DFT results

Y6Ir5Al7 (space group P6_3/mcm)
functional: r2SCAN meta-GGA
PDOS(EF) of yttrium 4d orbitals per eV per atom of Y: 0.55
PDOS(EF) of iridium 5d orbitals per eV per atom of Ir: 0.28
PDOS(EF) of aluminum 3p orbitals per eV per atom of Al: 0.37

Ca2YHfAs4 (space group P2/m)
functional: r2SCAN meta-GGA
PDOS(EF) of calcium 3d orbitals per eV per atom of Ca: 0.15
PDOS(EF) of yttrium 4d orbitals per eV per atom of Y: 0.15
PDOS(EF) of hafnium 5d orbitals per eV per atom of Hf: 0.14
PDOS(EF) of arsenic 4s orbitals per eV per atom of As: 0.004
PDOS(EF) of arsenic 4p orbitals per eV per atom of As: 0.47

Sc2AsS (space group P6_3/mmc)
functional: r2SCAN meta-GGA
PDOS(EF) of scandium 3d orbitals per eV per atom of Sc: 0.83
PDOS(EF) of arsenic 4s orbitals per eV per atom of As: 0.002
PDOS(EF) of arsenic 4p orbitals per eV per atom of As: 0.055
PDOS(EF) of sulfur 3p orbitals per eV per atom of S: 0.046

Ca3Y3ScS8 (space group R-3m)
functional: r2SCAN meta-GGA
PDOS(EF) of calcium 3d orbitals per eV per atom of Ca: 0.24
PDOS(EF) of yttrium 4d orbitals per eV per atom of Y: 0.68
PDOS(EF) of scandium 3d orbitals per eV per atom of Sc: 0.53
PDOS(EF) of sulfur 3p orbitals per eV per atom of S: 0.042

Pt4GaSi3 (space group Pm)
functional: r2SCAN meta-GGA
PDOS(EF) of platinum 5d orbitals per eV per atom of Pt: 0.18
PDOS(EF) of gallium 4s orbitals per eV per atom of Ga: 0.049
PDOS(EF) of gallium 4p orbitals per eV per atom of Ga: 0.13
PDOS(EF) of silicon 3p orbitals per eV per atom of Si: 0.15

W2As3 (space group P2_1/m)
functional: r2SCAN meta-GGA
PDOS(EF) of tungsten 5d orbitals per eV per atom of W: 0.60
PDOS(EF) of arsenic 4s orbitals per eV per atom of As: 0.013
PDOS(EF) of arsenic 4p orbitals per eV per atom of As: 0.16

MgCu3Ga3 (space group R-3)
functional: r2SCAN meta-GGA
PDOS(EF) of copper 3d orbitals per eV per atom of Cu: 0.077
PDOS(EF) of gallium 4s orbitals per eV per atom of Ga: 0.037
PDOS(EF) of gallium 4p orbitals per eV per atom of Ga: 0.31

CaAuIn6 (space group P4/mmm)
functional: r2SCAN meta-GGA
PDOS(EF) of calcium 3d orbitals per eV per atom of Ca: 0.19
PDOS(EF) of gold 5d orbitals per eV per atom of Au: 0.048
PDOS(EF) of indium 5s orbitals per eV per atom of In: 0.075
PDOS(EF) of indium 5p orbitals per eV per atom of In: 0.24

La2Sc2Ge2O (space group I4/mmm)
functional: r2SCAN meta-GGA
PDOS(EF) of lanthanum 5d orbitals per eV per atom of La: 0.42
PDOS(EF) of lanthanum 4f orbitals per eV per atom of La: 0.073
PDOS(EF) of scandium 3d orbitals per eV per atom of Sc: 0.67
PDOS(EF) of germanium 4s orbitals per eV per atom of Ge: 0.006
PDOS(EF) of germanium 4p orbitals per eV per atom of Ge: 0.13
PDOS(EF) of oxygen 2p orbitals per eV per atom of O: 0.028

Sc4Cr2Si3C3 (space group C2/c)
functional: r2SCAN meta-GGA
PDOS(EF) of scandium 3d orbitals per eV per atom of Sc: 0.21
PDOS(EF) of chromium 3d orbitals per eV per atom of Cr: 0.66
PDOS(EF) of silicon 3p orbitals per eV per atom of Si: 0.15
PDOS(EF) of carbon 2p orbitals per eV per atom of C: 0.13

BaPt2Al3 (space group Cmcm)
functional: r2SCAN meta-GGA
PDOS(EF) of barium 5d orbitals per eV per atom of Ba: 0.48
PDOS(EF) of platinum 5d orbitals per eV per atom of Pt: 0.21
PDOS(EF) of aluminum 3p orbitals per eV per atom of Al: 0.31

MnNi12Si3 (space group P4/mmm)
functional: r2SCAN meta-GGA
PDOS(EF) of manganese 3d orbitals per eV per atom of Mn: 0.22
PDOS(EF) of nickel 3d orbitals per eV per atom of Ni: 0.70
PDOS(EF) of silicon 3p orbitals per eV per atom of Si: 0.16

MgHf4In5 (space group P4/mmm)
functional: r2SCAN meta-GGA
PDOS(EF) of hafnium 5d orbitals per eV per atom of Hf: 0.78
PDOS(EF) of indium 5s orbitals per eV per atom of In: 0.031
PDOS(EF) of indium 5p orbitals per eV per atom of In: 0.20

CaLaPd2Al4 (space group Amm2)
functional: r2SCAN meta-GGA
PDOS(EF) of calcium 3d orbitals per eV per atom of Ca: 0.40
PDOS(EF) of lanthanum 5d orbitals per eV per atom of La: 1.17
PDOS(EF) of lanthanum 4f orbitals per eV per atom of La: 0.070
PDOS(EF) of palladium 4d orbitals per eV per atom of Pd: 0.14
PDOS(EF) of aluminum 3p orbitals per eV per atom of Al: 0.49

CaRh2Zn9 (space group I4_1/amd)
functional: r2SCAN meta-GGA
PDOS(EF) of calcium 3d orbitals per eV per atom of Ca: 0.48
PDOS(EF) of rhodium 4d orbitals per eV per atom of Rh: 0.55
PDOS(EF) of zinc 3d orbitals per eV per atom of Zn: 0.010

BaIr2Zn (space group R-3m)
functional: r2SCAN meta-GGA
PDOS(EF) of barium 5d orbitals per eV per atom of Ba: 0.082
PDOS(EF) of iridium 5d orbitals per eV per atom of Ir: 1.16
PDOS(EF) of zinc 3d orbitals per eV per atom of Zn: 0.032